{"formula": "hexagonal GaN", "case": "neutral interstitial H, biaxial ε_∥ = +1% on (0001), 36 atoms/cell", "xc": "PBEsol", "largest shift of a host atom [Å]": 0.604}